Simulation summary

* the reaction Mo(NH)I2* → MoI2* + NH* on Mo/N-terminated β-Mo2N(001): optB88-vdW//rev-vdW-DF2 (remark: this method puts whole depositions too far uphill; the program warned about an electronic state) reaction energy with each species adsorbed separately 0.11 eV
* amorphous SiO2 with 4.1 OH per nm², reaction [C2H3O2]* + MoO2Br2 → Br* + [C2H3O2]MoO2Br at a full inhibitor layer of acetic acid (bound by AcOH + OH* → C2H3O2* + H2O; 3.4 per nm²), 1.45 nm² cell: HSE06-D3(BJ)//r2SCAN+rVV10 (remark: not checked against measurements; one patch of a glass that a learned potential made; the slab has a lower form) reaction energy between isolated reactants and isolated products 0.73 eV
* conversion of adsorbed N2H4 and adsorbed iodine into adsorbed NH2NH and adsorbed HI on N/Ti-terminated TiN(100): optB88-vdW//rev-vdW-DF2 (remark: not checked against measurements) reaction energy with each species adsorbed separately 1.61 eV
* OH-terminated amorphous Ta2O5 (4.7 OH nm⁻²), reaction Hf(NEtMe)4 → Hf(NEtMe)3* + NEtMe* (Hf(NEtMe)4 = tetrakis(ethylmethylamido)hafnium), 1.27 nm² supercell: optB88-vdW//r2SCAN+rVV10 (remark: not checked against measurements; one patch of a glass that a learned potential made; other bonds change too; the slab has a lower form) energy change from isolated reactants to adsorbed products, surface annealed -1.96 eV
* bare Mo(110) slab, reaction [C4H9S]* + Ru(tmm)(CO)3 → [C4H9S]Ru(tmm)(CO)2* + CO (Ru(tmm)(CO)3 = tricarbonyl(trimethylenemethane)ruthenium) at a full inhibitor layer of butanethiol (bound by BuSH → C4H9S* + ½ H2; 5.9 per nm²), less one molecule per cell,, 1.54 nm² supercell: r2SCAN+rVV10 (remark: not checked against measurements; the separated products may be too high) reaction energy between isolated reactants and isolated products 0.97 eV
* CH2C(CH)CH2* dissociation into CH2CCH2* and CH* on the Al/Rh-terminated RhAl(110) surface: optB88-vdW//rev-vdW-DF2 (remark: not checked against measurements) reaction energy with each species adsorbed separately 0.34 eV
* reaction Ti(cyclo[CCHCHCHCH])Cl3* → TiCl3* + cyclo[CCHCHCHCH]* on Al-terminated γ-TiAl(110): r2SCAN+rVV10//rev-vdW-DF2 (remark: this method puts whole depositions too far uphill; the energy of spin polarization is rev-vdW-DF2's; the slab's lower magnetic state isn't used) reaction energy with each species adsorbed separately 0.52 eV
* step H2* + Cl* → HCl* + H* on the (0001) facet of Ru: r2SCAN+rVV10//rev-vdW-DF2 (remark: not checked against measurements) reaction energy with each species adsorbed separately 1.42 eV